1. TS2 for cleavage of the Ti–O bond of the TiO2 model cluster TiF3-OTi(OH)3 by H3PO4 in water, 3 further explicit waters, etchant at 1 mol/L, a path on which the metal first binds the new group; at this point: H transfer: ωB97M-V/SMD//B3LYP-D4 bond order (Wiberg) of the Ti–O linkage to the departing fragment 0.58